- Ca/Ta co-substituted Pca2₁ Hf0.5Zr0.5O2 (Ca on 6.25% of cation sites, Ta on 12.5% of cation sites), stress-free, Hf13Zr13Ta4Ca2O64 SQS supercell, one configuration: LDA mean static permittivity (at fixed strain) 23.9, static permittivity along the long axis a (at fixed strain) 21.0, static permittivity along b (at fixed strain) 26.5, static permittivity along the polar axis c (at fixed strain) 24.1
- La/W co-substituted Pca2₁ HfO2 (La on 6.25% of cation sites, W on 3.12% of cation sites), stress-free, Hf29La2WO64 SQS supercell, one configuration: HSE06 mean static permittivity (at fixed strain) 23.5, static permittivity along the long axis a (at fixed strain) 19.9, static permittivity along b (at fixed strain) 26.2, static permittivity along the polar axis c (at fixed strain) 24.4
- La/Ta co-substituted Pca2₁ Hf0.5Zr0.5O2 (La on 6.25% of cation sites, Ta on 6.25% of cation sites), (001) film, biaxial strain ε = +2%, one quasi-random cation arrangement in a Hf14Zr14La2Ta2O64 cell: LDA (remark: not checked against measurements) mean static permittivity (at fixed strain) 27.2, static permittivity normal to the film (at fixed strain) 27.0, mean optical permittivity 5.37, static permittivity along the long axis a (at fixed strain) 23.0, static permittivity along b (at fixed strain) 31.7, static permittivity along the polar axis c (at fixed strain) 27.0
- TiO2 in the anatase structure with 1 interstitial Zn accompanying 1 Zn-for-Ti substitution per 16 formula units, lowest-energy arrangement found, σ = 0, space group Pm, anatase reference axes with a ≤ b, monodomain at 0 K, constant strain: PBEsol (remark: the same calculation in r2SCAN+rVV10 missed its lab check; functionals give different space groups; the cell is polar, so this may be a frozen ferroelectric's response) mean static permittivity 79.6, static permittivity along a 125, static permittivity along b 85.5, static permittivity along c 27.9
- HfO2 (polar orthorhombic Pca2₁) doped with Mg on 6.25% of the cation sublattice and charge-balanced by vacancies on 3.12% of O sites, (001) film, biaxial strain ε = -2%, one quasi-random cation arrangement in a Hf30Mg2O62 cell: r²SCAN+rVV10 (remark: not checked against measurements) mean static permittivity (at fixed strain) 20.6, static permittivity normal to the film (at fixed strain) 23.6, mean optical permittivity 4.61, static permittivity along the long axis a (at fixed strain) 17.8, static permittivity along b (at fixed strain) 20.4, static permittivity along the polar axis c (at fixed strain) 23.6
- tetragonal (P42/nmc) Hf0.5Zr0.5O2 with Si on 3.12% of the cation sites and Ce on 3.12% of the cation sites, stress-free, one quasi-random Hf15Zr15SiCeO64 cell: PBEsol (remark: the same calculation in r2SCAN+rVV10 missed its lab check; the tetragonal cell is distorted, and is tetragonal only on average) mean static permittivity (at fixed strain) 40.4, lowest principal static permittivity (at fixed strain) 21.1, middle principal static permittivity (at fixed strain) 43.3, highest principal static permittivity (at fixed strain) 56.9
- monoclinic (P21/c) ZrO2 with Sc on 6.25% of the cation sites and Cl on 3.12% of the anion sites, stress-free, one quasi-random Zr30Sc2O62Cl2 cell: PBEsol mean static permittivity (at fixed strain) 21.3, lowest principal static permittivity (at fixed strain) 17.6, middle principal static permittivity (at fixed strain) 22.4, highest principal static permittivity (at fixed strain) 23.8
- 2 Zr_Mg + 4 Li_Mg in 16-formula-unit rock-salt MgO, lowest-energy arrangement found, stress-free, space group C2/m, pseudocubic axes with a ≤ b ≤ c, single domain at 0 K, clamped strain: r²SCAN+rVV10 with PBEsol's Born charges and ε∞ (remark: this method missed its lab check; r2SCAN+rVV10 misses the rise in permittivity seen in real (Be,Mg)O films) mean static permittivity 13.3, static permittivity along a 13.4, static permittivity along b 13.3, static permittivity along c 13.3
- tetragonal (P42/nmc) HfO2 co-doped with 12.5 at.% Y and 6.25 at.% W (cation basis), stress-free, Hf26Y4W2O64 SQS supercell, one configuration: LDA (remark: the same calculation in r2SCAN+rVV10 missed its lab check; the tetragonal cell is distorted, and is tetragonal only on average) mean static permittivity (at fixed strain) 28.2, lowest principal static permittivity (at fixed strain) 23.9, middle principal static permittivity (at fixed strain) 29.6, highest principal static permittivity (at fixed strain) 31.1
- perovskite SrZrO3 with 2 Er substituting for Zr and 1 O vacancy per 8 formula units, lowest-energy configuration found, zero stress, space group Pm, pseudocubic axes a ≤ b ≤ c, single-domain response at 0 K and constant strain: r²SCAN+rVV10 with PBEsol's Born charges and ε∞ (remark: this method missed its lab check; the cell is polar, so this may be a frozen ferroelectric's response) mean static permittivity 30.3, static permittivity along a 35.5, static permittivity along b 27.4, static permittivity along c 27.9
- Pca21 ZrO2 with S replacing 1.56% of the anions, fully relaxed Zr32O63S supercell: PBEsol mean static permittivity (at fixed strain) 26.7, static permittivity along the long axis a (at fixed strain) 23.3, static permittivity along b (at fixed strain) 29.4, static permittivity along the polar axis c (at fixed strain) 27.5
- (Zn, La) co-substituted perovskite SrZrO3 (1 Zn on Zr sites and 2 La on Sr sites per 8 formula units), lowest-energy config. found, stress = 0, SG P1, pseudocubic a ≤ b ≤ c, single domain, 0 K, const. strain: LDA (remark: the same calculation in r2SCAN+rVV10 missed its lab check; the cell is polar, so this may be a frozen ferroelectric's response) mean static permittivity 31.6, static permittivity along a 32.6, static permittivity along b 30.8, static permittivity along c 31.3
- perovskite SrZrO3 with 2 Y substituting for Zr and 1 O vacancy per 8 formula units, lowest-energy configuration found, zero stress, space group Pm, pseudocubic axes a ≤ b ≤ c, single-domain response at 0 K and constant strain: r²SCAN+rVV10 with PBEsol's Born charges and ε∞ (remark: this method missed its lab check; the cell is polar, so this may be a frozen ferroelectric's response) mean static permittivity 31.7, static permittivity along a 38.5, static permittivity along b 28.0, static permittivity along c 28.6
- perovskite BaTiO3 with 1 Na for Ba and 1 Ta for Ti in 8 formula units, one quasi-random cell, stress-free, space group Cm, pseudocubic axes a ≤ b ≤ c, single domain at 0 K and fixed strain: LDA (remark: the same calculation in r2SCAN+rVV10 missed its lab check; the cell is polar, so this may be a frozen ferroelectric's response) mean static permittivity 75.9, static permittivity along a 80.5, static permittivity along b 80.5, static permittivity along c 66.9
- polar orthorhombic (Pca21) Hf0.75Zr0.25O2 with Mg on 3.12% of the cation sites and compensating vacancies on 1.56% of the O sites, stress-free, one quasi-random Hf23Zr8MgO63 cell: PBEsol mean static permittivity (at fixed strain) 23.0, static permittivity along the long axis a (at fixed strain) 20.4, static permittivity along b (at fixed strain) 24.9, static permittivity along the polar axis c (at fixed strain) 23.9
- ZrO2 (polar orthorhombic Pca2₁) doped with Nd on 6.25% of the cation sublattice and charge-balanced by vacancies on 1.56% of O sites, (111) film, biaxial strain ε = +2%, one quasi-random cation arrangement in a Zr30Nd2O63 cell: LDA (remark: not checked against measurements) mean static permittivity (at fixed strain) 29.0, static permittivity normal to the film (at fixed strain) 28.3, mean optical permittivity 5.43, static permittivity along the long axis a (at fixed strain) 23.0, static permittivity along b (at fixed strain) 30.0, static permittivity along the polar axis c (at fixed strain) 34.0
- rock-salt SrO with 2 Ba for Sr in 16 formula units, one quasi-random cell, stress-free, space group Fmmm, pseudocubic axes a ≤ b ≤ c, single domain at 0 K and fixed strain: LDA (remark: the same calculation in r2SCAN+rVV10 missed its lab check) mean static permittivity 22.6, static permittivity along a 22.5, static permittivity along b 22.5, static permittivity along c 23.0
- monoclinic (P21/c) Hf0.5Zr0.5O2 with La on 3.12% of the cation sites and P on 3.12% of the cation sites, stress-free, one quasi-random Hf15Zr15LaPO64 cell: r²SCAN+rVV10 mean static permittivity (at fixed strain) 19.3, lowest principal static permittivity (at fixed strain) 16.2, middle principal static permittivity (at fixed strain) 20.2, highest principal static permittivity (at fixed strain) 21.5
- rutile TiO2 with 1 Zn for Ti and 1 interstitial Zn in 8 formula units, lowest arrangement found, stress-free, space group P1, the ideal rutile cell's axes a ≤ b, single domain at 0 K and fixed strain: PBEsol (remark: the same calculation in r2SCAN+rVV10 missed its lab check; functionals give different forms of the rutile cell; functionals disagree over twofold along one direction; functionals disagree on whether it's polar; the cell is polar, so this may be a frozen ferroelectric's response; undoped rutile TiO2 comes out much too soft) mean static permittivity 41.2, static permittivity along a 35.9, static permittivity along b 38.0, static permittivity along c 49.7
- (110)-oriented BaTiO3/BaZrO3 perovskite superlattice, 3 and 1 cation planes in turn, stress-free, space group Pmm2, pseudocubic axes a ≤ b, single domain at 0 K and fixed strain: PBEsol (remark: the same calculation in r2SCAN+rVV10 missed its lab check; the cell is polar, so this may be a frozen ferroelectric's response) mean static permittivity 138, static permittivity normal to the layers 161, static permittivity along a 195, static permittivity along b 195, static permittivity along c 25.5
- perovskite BaTiO3 with 1 La for Ba and 1 Na for Ba in 8 formula units, lowest arrangement found, stress-free, space group Cm, pseudocubic axes a ≤ b ≤ c, single domain at 0 K and fixed strain: PBEsol (remark: the same calculation in r2SCAN+rVV10 missed its lab check; functionals disagree over twofold along one direction; the cell is polar, so this may be a frozen ferroelectric's response) mean static permittivity 99.2, static permittivity along a 130, static permittivity along b 83.7, static permittivity along c 83.7
- C-doped monoclinic ZrO2 (P21/c) with C on 3.12% of anion sites and charge-compensating vacancies on 3.12% of O sites, fully relaxed Zr32C2O60 supercell: LDA mean static permittivity (at fixed strain) 19.4, lowest principal static permittivity (at fixed strain) 17.2, middle principal static permittivity (at fixed strain) 20.3, highest principal static permittivity (at fixed strain) 20.7
- tetragonal (P42/nmc) Hf0.5Zr0.5O2 co-doped with 9.38 at.% La and 9.38 at.% P (cation basis), stress-free, Hf13Zr13La3P3O64 SQS supercell, one configuration: r²SCAN+rVV10 (remark: this method missed its lab check; the tetragonal cell is distorted, and is tetragonal only on average) mean static permittivity (at fixed strain) 32.5, lowest principal static permittivity (at fixed strain) 26.7, middle principal static permittivity (at fixed strain) 31.1, highest principal static permittivity (at fixed strain) 39.8
- rock-salt-structured CaO with Ca-site Be substitution (1 in 16 f.u.), fully relaxed, space group R3m, pseudocubic a ≤ b ≤ c, single-domain response at constant strain, 0 K: LDA (remark: the same calculation in r2SCAN+rVV10 missed its lab check) mean static permittivity 13.8, static permittivity along a 13.8, static permittivity along b 13.8, static permittivity along c 13.8
- Ruddlesden-Popper Sr5Ti4O13 supercell (2 f.u.) containing 2 K on the Sr sublattice and 2 Ta on the Ti sublattice, lowest-energy ordering found, zero-stress cell, space group C2, in-plane axes of the ideal RP cell labeled a ≤ b, single domain at 0 K under fixed strain: PBEsol (remark: the same calculation in r2SCAN+rVV10 missed its lab check; a very soft mode makes the permittivity uncertain along one axis; functionals disagree over twofold along one direction; the cell is polar, so this may be a frozen ferroelectric's response) mean static permittivity 391, static permittivity along a 560, static permittivity along b 590, static permittivity along c 26.1
- (Sr, W) co-doped monoclinic HfO2 (P21/c) with 3.12% Sr and 3.12% W on the cation sites, stress-free, Hf30SrWO64 SQS supercell, one configuration: r²SCAN mean static permittivity (at fixed strain) 18.6, lowest principal static permittivity (at fixed strain) 15.1, middle principal static permittivity (at fixed strain) 19.4, highest principal static permittivity (at fixed strain) 21.2
- tetragonal ZrO2 (P42/nmc) doped with carbon on 1.56% of the anion sites, charge-balanced by oxygen vacancies on 1.56% of the O sites, fully relaxed Zr32CO62 supercell: r²SCAN (remark: the same calculation in r2SCAN+rVV10 missed its lab check) mean static permittivity (at fixed strain) 51.9, lowest principal static permittivity (at fixed strain) 19.3, middle principal static permittivity (at fixed strain) 66.7, highest principal static permittivity (at fixed strain) 69.7
- Hf0.5Zr0.5O2 (polar orthorhombic Pca2₁) doped with Sr on 6.25% of the cation sublattice and charge-balanced by vacancies on 3.12% of O sites, (001) film, biaxial strain ε = +2%, one quasi-random cation arrangement in a Hf15Zr15Sr2O62 cell: PBEsol (remark: not checked against measurements) mean static permittivity (at fixed strain) 27.2, static permittivity normal to the film (at fixed strain) 28.3, mean optical permittivity 5.17, static permittivity along the long axis a (at fixed strain) 24.0, static permittivity along b (at fixed strain) 29.3, static permittivity along the polar axis c (at fixed strain) 28.3